Computed values

Task: estimate the DFT (PBE) result for Sn$_{3}$CSi$_{12}$ (I$\bar{4}$m2, no. 119) (remark: doubtful: it includes the strain energy of another functional's geometry).
Answer: energy of mixing from SnSi3 and CSi3 in the P-4m2 structure 121.0 meV/atom